Calculated properties

With optB86b-vdW, we obtain for a Ge$_{\mathrm{Si}}^{0}$ center (next to 4 Ge) in ordered Si$_{0.5}$Ge$_{0.375}$Sn$_{0.125}$ in No. 156 (32-atom host supercell, chemical potentials taken from the elemental phases) (remark: doubtful: it includes the strain energy of another functional's geometry) a formation enthalpy of -0.05 eV.
With PBE, we obtain for a Cd$_{\mathrm{i}}^{0}$ center in CdPd$_{5}$As in No. 123 (28-atom host supercell, chemical potentials taken from the elemental phases) a formation enthalpy of 0.76 eV.
With PET-OMat-S (machine-learned potential), we obtain for a B$_{\mathrm{i}}^{0}$ center in Ir$_{2}$ThSi$_{2}$ in No. 129 (30-atom host supercell, chemical potentials taken from the elemental phases) a formation enthalpy of 1.76 eV.
Calculations on a V$_{\mathrm{Cu}}^{0}$ center in GaCuS$_{2}$ in No. 156 (-4.5% biaxial (0001) strain, 36-atom supercell, elemental reference states) with WC (remark: doubtful: it includes the strain energy of another functional's geometry) yield a formation enthalpy of -0.14 eV.
Calculations on a Nb$_{\mathrm{i}}^{0}$ center in 211 MAX phase AlNb$_{2}$C (32-atom host supercell, chemical potentials taken from the elemental phases) with PET-OMat-S (machine-learned potential) yield a formation enthalpy of 2.49 eV.
With PBEsol, we obtain for a V$_{\mathrm{Si}}^{0}$ center (site 1 of 5) in Sn$_{4}$Ge$_{3}$Si$_{5}$ in No. 8 (36-atom host supercell, chemical potentials taken from the elemental phases) a formation enthalpy of 1.25 eV.
With PBEsol, we obtain for a V$_{\mathrm{Sn}}^{0}$ center in SnAl$_{3}$Ni$_{4}$ in No. 229 (32-atom host supercell, chemical potentials taken from the elemental phases) (remark: doubtful) a formation enthalpy of 1.54 eV.
Calculations on a neutral H vacancy (site 2 of 2) in a sheet of CaH4CdO4 (20-atom cell, from the pure elements) with PBE yield a formation enthalpy of 2.93 eV.
Calculations on a Co$_{\mathrm{Ni}}^{0}$ center in Ni$_{2}$CoSi$_{6}$ in No. 71 (36-atom host supercell, chemical potentials taken from the elemental phases) with PBEsol yield a formation enthalpy of -0.53 eV.
Calculations on a neutral S vacancy (site 7 of 8) in NbW2MoS8 in P3m1 (36-atom cell, from the pure elements) with rev-vdW-DF2 yield a formation enthalpy of 3.29 eV.
With LDA, we obtain for a neutral Y vacancy in Y2O3 in R-3c (30-atom cell, O-rich) (remark: doubtful: it includes the strain energy of another functional's geometry) a formation enthalpy of 4.04 eV.
With PBEsol, we obtain for a V$_{\mathrm{Cu}}^{0}$ center in SnCdCu$_{2}$O$_{4}$ in No. 149 (24-atom host supercell, chemical potentials taken from the elemental phases) a formation enthalpy of 1.03 eV.
Calculations on a V$_{\mathrm{Si}}^{0}$ center in ordered Sn$_{0.5}$Si$_{0.5}$O$_{2}$ in No. 141 (36-atom host supercell, chemical potentials taken from the elemental phases) with SevenNet-0 (machine-learned potential) yield a formation enthalpy of 13.38 eV.
Calculations on a Sb$_{\mathrm{Bi}}^{0}$ center (next to 4 Se and 2 Te) in BiSbSeTe$_{2}$ in No. 1 (30-atom host supercell, chemical potentials taken from the elemental phases) with PBEsol yield a formation enthalpy of 0.31 eV.
Calculations on a neutral Zr vacancy in Hf2ZrSe6 in P-3m1 (36-atom cell, from the pure elements) with PBE (remark: doubtful: it includes the strain energy of another functional's geometry) yield a formation enthalpy of 6.90 eV.
Calculations on a V$_{\mathrm{Sb}}^{0}$ center (site 6 of 6) in Al$_{5}$GaSb$_{6}$ in No. 8 (36-atom host supercell, chemical potentials taken from the elemental phases) with MACE-MPA-0 (machine-learned potential) yield a formation enthalpy of 3.12 eV.
With PBEsol, we obtain for a Pd$_{\mathrm{Ni}}^{0}$ center in NiPdSi$_{2}$ in No. 31 (32-atom host supercell, chemical potentials taken from the elemental phases) a formation enthalpy of -0.19 eV.
Calculations on an O$_{\mathrm{i}}^{0}$ center in hexagonal GaN (36-site supercell, μ_Ga at the Ga-rich limit) with SevenNet-l3i5+D3(BJ) (machine-learned potential) yield a formation enthalpy of 1.70 eV.
With SevenNet-0 (machine-learned potential), we obtain for a neutral Si vacancy in GeSiN2O in Cm (30-atom cell, from the pure elements) a formation enthalpy of 12.42 eV.
Calculations on a Te$_{\mathrm{S}}^{0}$ center (site 3 of 6) in W$_{3}$TaS$_{6}$Te$_{2}$ in No. 156 (36-atom host supercell, chemical potentials taken from the elemental phases) with PBE+D3(BJ) yield a formation enthalpy of 1.56 eV.
Calculations on a V$_{\mathrm{Si}}^{0}$ center in A15 Cr$_{3}$Si (32-site supercell, μ_Si at the Si-rich limit) with PW91 (remark: doubtful: it includes the strain energy of another functional's geometry) yield a formation enthalpy of 3.68 eV.
Calculations on a V$_{\mathrm{Re}}^{0}$ center in Ru$_{3}$Re in No. 194 (24-site supercell, μ_Re at the Re-rich limit) with PBEsol yield a formation enthalpy of 3.80 eV.
Calculations on a Cd$_{\mathrm{Hg}}^{0}$ center (site 1 of 4) in ordered Cd$_{0.25}$Hg$_{0.75}$Te in No. 25 (32-atom host supercell, chemical potentials taken from the elemental phases) with rev-vdW-DF2 (remark: doubtful: it includes the strain energy of another functional's geometry) yield a formation enthalpy of -0.61 eV.
With MACE-MPA-0 (machine-learned potential), we obtain for a Mg$_{\mathrm{In}}^{0}$ center in In$_{4}$CdMgO$_{8}$ in No. 216 (28-atom host supercell, chemical potentials taken from the elemental phases) a formation enthalpy of -1.31 eV.
With r²SCAN, we obtain for a Se$_{\mathrm{Na}}^{0}$ center in Na$_{2}$SeO$_{4}$ in No. 70 (28-atom host supercell, chemical potentials taken from the elemental phases) a formation enthalpy of 5.93 eV.
With TPSS, we obtain for a neutral Ta-on-Nb antisite in TaNb2VO10 in P-4 (28-atom cell, from the pure elements) (remark: doubtful: it includes the strain energy of another functional's geometry) a formation enthalpy of -0.49 eV.
Calculations on a V$_{\mathrm{Ni}}^{0}$ center in FeNi in No. 166 (32-site supercell, μ_Ni at the Ni-rich limit) with PBE (remark: doubtful: it includes the strain energy of another functional's geometry) yield a formation enthalpy of 1.99 eV.
Calculations on a V$_{\mathrm{Ge}}^{0}$ center (site 1 of 3) in SnSi$_{3}$CGe$_{3}$ in No. 160 (32-atom host supercell, chemical potentials taken from the elemental phases) with PBE yield a formation enthalpy of 2.70 eV.
Calculations on a V$_{\mathrm{Se}}^{0}$ center in TiSSe in No. 156 (27-atom host supercell, chemical potentials taken from the elemental phases) with MACE-MPA-0 (machine-learned potential) (remark: doubtful: it includes the strain energy of another functional's geometry) yield a formation enthalpy of 1.26 eV.
Calculations on a Ge$_{\mathrm{Mg}}^{0}$ center (next to 3 Ge and 1 Si) in ordered Mg$_{2}$Si$_{0.5}$Ge$_{0.5}$ in No. 166 (biaxially strained by +1.6% in the (0001) plane ({111} in cubic notation), cell of 24 atoms, elemental reference states) with PBE yield a formation enthalpy of 1.08 eV.
With PBE, we obtain for a neutral As-on-S antisite in Ag3AsS4 in P-43m (32-atom cell, from the pure elements) a formation enthalpy of 0.99 eV.
Calculations on a V$_{\mathrm{Si}}^{0}$ center (site 6 of 7) in CSi$_{7}$ in No. 1 (32-atom supercell at -0.75% equibiaxial strain in (001) of the ordered lattice, carbon-rich environment) with LDA (remark: doubtful: it includes the strain energy of another functional's geometry) yield a formation enthalpy of 2.65 eV.